First-principles data

compound; space group; theory; remark; computed lowest direct band gap minus fundamental band gap from the optimally tuned hybrid [eV]; tuned short-range Hartree–Fock exchange fraction [%]; spatial spread of the Wannier orbital on which the hybrid functional is tuned [Å²]
monoclinic TaTiNdO₆; C2, No. 5; an optimally tuned hybrid (PBE-based); 4f levels left out; 0.18; 23.3; 1.12